Simulation summary

r2SCAN + harmonic transition-state theory run on an extra F atom in amorphous WN, mean over cells, no tunneling (remark: not checked against measurements; a cell of the glass isn't fully settled; the settled glass's own saddles weren't calculated, which makes the barrier unsure; a most stable site has a host atom moved to another place, and a lower one may have been missed; for H in metallic glasses such barriers are mostly above the measured ones; a learned potential made the glass; may be off by several orders of magnitude) finished: diffusion coefficient at 25 °C as log₁₀(D/(m²/s)) = -54.6, diffusion coefficient at 100 °C as log₁₀(D/(m²/s)) = -45.0, diffusion coefficient at 400 °C as log₁₀(D/(m²/s)) = -28.0
RPBE ΔSCF on r2SCAN+rVV10 geometries run on bare C54-TiSi2(001), F atom (bonded to Ti of the surface; one of 3 alike) of reacted SF4 (split into S (on Si and Ti), 3 × F (on Ti) and F (on Si and Ti)), coverage 0.64 per nm² (remark: not checked against measurements; the thin slab distorts; the surface is metastable, as it has a lower form; other products may be lower) finished: ΔE_B(F 1s) + Φ(adsorbate-free surface), relative to the average over 4 F bonded to S in gaseous SF4 = -6.37 eV
r2SCAN+rVV10 run on silicon (amorphous, hydrogenated, 10 at.% H, cell formula H12Si108), reaction Si-H + HBr → Si-Br + H2 of one molecule with one Si-H bond, one 1.49 Å site chosen for a low transition-state energy, attacked Si having nearest neighbours H (1.49 Å) and Si (2.32, 2.32, 2.35 Å), leaving H having 1 Si (remark: this method missed its lab check on reaction energies; a learned potential made the glass; some cells of the glass have a lower form) finished: energy change on reaction (starting from the free gas and the empty glass, by-product lost to the gas phase, negative if energetically favoured) = -0.42 eV
r2SCAN run on tantalum nitride (P-6m2), WC-type crystal, [0001] shear loading on (11-20), cell otherwise free to relax (remark: not checked against measurements; approximate; only a few wavevectors were tested) finished: ideal strength (true stress, limited by elastic instability) = 34.1 GPa, engineering shear strain at which the crystal first becomes unstable = 17.2 %
r2SCAN+rVV10 on rev-vdW-DF2 geometries run on pristine (111) facet of Au, ordered monolayer of the phosphonic acid C18H39O3P (R-PO(OH)2 → RPO3* + H2, R = octadecyl), 2-molecule cell, 3.92 molecules/nm² (remark: not checked against measurements; without the herringbone reconstruction) finished: average reaction energy per adsorbate (uncoated surface and gas as reference, negative = favourable) = -0.25 eV, φ (uncoated substrate) = 5.30 eV
ωB97X-D3(BJ) run on gaseous ScCl3(py), name: trichloro(pyridine)scandium finished: Sc–Cl distance (center to ligand) = 2.307 angstrom, Sc–N separation = 2.225 angstrom, θ_min(Cl–Sc–Cl) = 114 degrees, largest Cl–Sc–Cl bond angle = 118 degrees, Cl–Sc–N angle = 100 degrees
PBEsol run on aluminum (Fm-3m), S at a substitutional site (remark: this method missed its lab check) finished: P_min, lowest principal value of the elastic dipole tensor P_ij (P > 0 for expansion) = 1.2 eV, intermediate eigenvalue of the elastic dipole tensor (positive for lattice expansion) = 2.7 eV, highest principal component of the elastic dipole tensor, P_max (positive for expansion of the host) = 2.7 eV
LAK on r2SCAN geometries run on amorphous indium gallium zinc oxide with an atomic ratio of In:Ga:Zn = 2:1:3, In atom (bonded to 5 O; 2.99 Å from the defect) at an O vacancy (charge 0; the missing O was bonded to 2 In and 1 Zn; nearest metals In at 1.7 Å, In at 2.2 Å, Zn at 2.4 Å, In at 3.0 Å and In at 3.1 Å) (remark: such values missed their lab check, which had only other elements; a learned potential made the glass) finished: quadrupole coupling constant C_Q of ¹¹⁵In = 283 MHz
HSE06 at r2SCAN's lattice run on wurtzite zinc oxide (P63mc), Na substituting for Zn complexed with Ag substituting for Zn, charge -1, Cs symmetry, atom: the defect's Na, with 4 O as neighbours finished: Einstein frequency along the stiffest axis (all other atoms fixed) = 290 1/cm
r2SCAN ΔSCF on r2SCAN+rVV10 geometries run on Mo(110), with half a layer of O in threefold hollows (2×1), N atom (in C9H17N2Zr; bonded to 2 C and Zr) of reacted ZrCp(NMe2)3 (split into C9H17N2Zr (on Mo and O) and C2H6N (on Mo)), coverage 0.89 per nm² (remark: not checked against measurements; other products may be lower) finished: core-level N 1s binding-energy shift (relative to N bonded to 2 C and Zr in gaseous ZrCp(NMe2)3, a mean over 3 such atoms, after adding the adsorbate-free surface's work function) = 0.22 eV, initial-state part of the N 1s shift (relative to N bonded to 2 C and Zr in gaseous ZrCp(NMe2)3, a mean over 3 such atoms, after adding the adsorbate-free surface's work function) = 1.95 eV, final-state (screening) part of the N 1s shift (relative to N bonded to 2 C and Zr in gaseous ZrCp(NMe2)3, a mean over 3 such atoms, after adding the adsorbate-free surface's work function) = -1.73 eV
LAK on r2SCAN geometries run on amorphous In-Ga-Zn oxide (In:Ga:Zn = 3:1:2), In atom (bonded to 6 O; 2.59 Å from the defect) at interstitial H (charge -1; as a hydroxyl; nearest metals In at 2.5 Å, In at 2.6 Å, Zn at 2.6 Å, Zn at 2.7 Å and Zn at 2.7 Å) (remark: such values missed their lab check, which had only other elements; a learned potential made the glass; metals trap two of the electrons, and in HSE06 such forms are almost never as stable as charge +1; includes a lasting rearrangement of the glass) finished: quadrupole coupling constant C_Q of ¹¹⁵In = -196 MHz
r2SCAN run on amorphous indium gallium zinc oxide with an atomic ratio of In:Ga:Zn = 2:3:1, Ga atom (bonded to 4 O; 3.55 Å from the defect) at an O vacancy with one H 6.0 Å away (charge -1; as H on metal; the missing O was bonded to 1 In and 2 Ga; the metals nearest to the vacant site are In at 2.0 Å, Zn at 2.3 Å, Ga at 2.5 Å, Ga at 3.0 Å and In at 3.1 Å) (remark: not checked against measurements; a learned potential made the glass; it may ionize in a larger cell; metals trap two of the electrons, and in HSE06 such forms are almost never as stable as charge +1; without the cell's charged background, about 0.2 eV higher per unit of positive charge; with the core hole its sign may differ) finished: initial-state Ga 1s binding energy relative to the average for gallium in the defect-free film = -0.14 eV, change in the atom's initial-state Ga 1s binding energy on introducing the defect = -0.42 eV
r2SCAN on HSE06 geometries run on beta-silicon nitride, Tc substituting for Si, charge +2, spin 1/2, about Cs symmetry, nucleus: Si with 4 N at 1.71 to 1.78 Å, 3.05 Å from the atom with the most spin finished: spin density integrated over the atom's Voronoi cell = 0.011 electrons
LDA on r2SCAN+rVV10 geometries run on a shorted capacitor of wurtzite Zn0.67Mg0.33O (0001) between Al-ended IrAl(001) electrodes, 8 cation planes thick, ordered alloy with zigzag chains of the rarer cation, CsCl-type IrAl strained to fit the film, single domain (remark: the same calculation in HSE06 missed its lab check; the electrode is strained by up to 6.2%; an interface reacted; a band edge is near the Fermi level in r2SCAN+rVV10, so carriers may spill into the film) finished: Φ_n (P pointing away from the interface) = -0.97 eV, conduction-band offset from the electrode Fermi level (P toward the interface) = -0.39 eV, hole barrier Φ_h at the interface with negative bound polarization charge = 2.61 eV, φ_Bp at the interface where P points from the film into the electrode = 2.03 eV
r2SCAN+rVV10 run on polar orthorhombic (Pca21) HfO2 with Mg on 6.25% of the cation sites and compensating vacancies on 3.12% of the O sites, (001) film at -2% biaxial strain, one quasi-random Hf30Mg2O62 cell, uniform polarization reversal with oxygen crossing the cation planes, through Pbcm (remark: not checked against measurements) finished: polarization switching barrier = 150.3 meV per formula unit, energy of the polarization-reversed state with respect to the starting state, for a fixed dopant arrangement = 18.1 meV per formula unit, spontaneous polarization P_s (half the switched charge along c) = 69.4 μC cm⁻²
r2SCAN run on Si0.5Ge0.5(100)-(2×1), with one H on each dimer atom, then modified (added O: 1.6 per nm²), recoil ejection of SiO2 from the surface, kick along the outward normal to the group SiO2 as a whole with ligands that it shared with its neighbours, which has 1 Si-Si, 1 Si-Ge and 2 O-Si bonds to the surface and whose Si lies 2.70 Å below the highest atom, 1.22 nm² cell at 0 K finished: length of its Si-Si bond to the surface (before the kick) = 2.38 Å, initial length of the Si–Ge bond to the surface = 2.34 angstrom, ⟨d(O-Si)⟩ to the surface before the kick = 1.64 angstrom, mean d_Si-O within the group before the kick = 1.62 angstrom, group Bader charge q_Bader before recoil = -1.44 e
r2SCAN run on purple plague (Fm-3m), free-standing 0.59 nm diameter [100] nanowire, 9 atoms per unit cell, composition Al6Au3, T = 300 K, transport along the wire axis (remark: not checked against measurements; partly reconstructed from the ideal cut; magnetic here, unlike the bulk, perhaps spuriously; another spin state competes; very sensitive to the Fermi level) finished: ballistic conductance G_b = 1.60 G₀, Sharvin conductance per unit cross section G_Sh/A = 0.459 ×10¹⁵ S/m², ballistic G/A as a fraction of the bulk value = 0.626, conductivity normalised by its bulk value at the same constant τ = 0.456, relative contribution of the majority spin channel to the total ballistic conductance = 43 %
ωB97X-D3(BJ) run on gas-phase reaction of the iridium amidinate complex Ir(Me-amd)(CO)2 with NH2 to form Ir(CH3NC(CH3)NCH2)(CO)2 and NH3, Me-amd: N,N'-dimethylacetamidinate finished: entropy of activation at 298 K with respect to the free reactants (doublet channel, 1 bar standard state) = -181.4 J/(mol K), ΔE_ZPE (doublet TS minus separated reactants) = 8.9 kJ mol⁻¹
rev-vdW-DF2 run on Co substituting for Mo adjacent to V_Se in free-standing monolayer 2H-MoSe2 (remark: such values missed their lab check) finished: E(0/+1) - E_VBM = 0.24 eV, donor ionization energy (0/+1) = 1.26 eV, Fermi-level position of the +1/0 charge-state transition, with the vacuum level as zero = -5.30 eV, acceptor ionization energy (−1/0) = 1.29 eV, E_CBM - E(−1/0) = 0.21 eV, Fermi-level position of the 0/-1 charge-state transition, with the vacuum level as zero = -4.25 eV
r2SCAN+rVV10 run on slab of Pca2_1 Hf0.5Zr0.5O2(111) in contact on both sides with the (111) surface of short-circuited platinum electrodes, 6 cation planes thick, ordered alloy, fcc Pt strained to fit the film, abrupt single-domain model, polarization counted from cubic fluorite, with 1/2 N added for each outermost cation at its top interface, polarized toward the top interface, at the interface that the polarization points toward (remark: not checked against measurements; an electrode reconstructed) finished: areal number density of film N to electrode Pt contacts = 4.4 per nm², minimum distance between N in the film and Pt in the electrode = 1.99 angstrom, average N(film)–Pt(electrode) bond length = 1.99 angstrom, areal number density of film O to electrode Pt contacts = 2.2 per nm², minimum distance between O in the film and Pt in the electrode = 2.38 angstrom, average O(film)–Pt(electrode) bond length = 2.38 angstrom
RPBE//rev-vdW-DF2 run on adsorbed W(CH3) on the Si-terminated tetragonal-phase WSi2(112) slab with a preadsorbed CH coverage of 4.8 nm⁻², cell cross-section 1.24 nm^2 (remark: the same calculation in rev-vdW-DF2 missed its lab check on clean surfaces; the surface itself rearranges) finished: formation energy w.r.t. W(s) + CH4(g) + H2(g) = 1.07 eV, E_ads − E_ads(clean surface), positive if weaker = 0.02 eV
rev-vdW-DF2 on r2SCAN+rVV10 geometries run on amorphous Si28B6P4O75 (BPSG, 3 B : 2 P : 14 Si), reaction P-O + HCl → P-Cl + H-O of one molecule with one P-O bond, P–O scission at a site chosen as representative, 1.56 Å bond, target P bound to 4 O, leaving-group O shared by 1 P and 1 Si with a bridging angle of 138° (remark: the same calculation in r2SCAN+rVV10 missed its lab check on reaction energies; the glass is a bond-switching model) finished: ΔE_r with respect to the isolated gas molecule and the empty glass host (exothermic if < 0) = 0.66 eV
LAK on r2SCAN geometries run on amorphous In-Ga-Zn oxide (In:Ga:Zn = 1:4:1), O atom (bonded to 1 In, 1 Ga and 1 Zn; 3.25 Å from the defect) at an O vacancy holding one H (charge +1; as H on metal; the missing O was bonded to 1 In and 2 Ga; nearest metals Ga at 2.1 Å, In at 2.5 Å, Ga at 2.6 Å, Ga at 3.2 Å and Ga at 3.4 Å) (remark: such values missed their lab check; a learned potential made the glass) finished: ¹⁷O quadrupole coupling C_Q (eQV_zz/h) = 5.24 MHz
r2SCAN ΔSCF run on amorphous indium gallium zinc oxide with an atomic ratio of In:Ga:Zn = 3:2:1, In atom (with a share of the trapped electrons; neighbours O at 2.12, 2.18, 2.20 and 2.32 Å; nearest metal Ga at 2.68 Å; 2.12 Å from the defect) at an O vacancy (charge 0; the missing O was bonded to 2 In, 1 Ga and 1 Zn; nearest metals Ga at 1.5 Å, In at 2.1 Å, In at 2.6 Å, Zn at 2.9 Å and Zn at 3.0 Å) (remark: not checked against measurements; a learned potential made the glass) finished: indium 3d core-level binding energy minus its mean value in the film without defects = -0.37 eV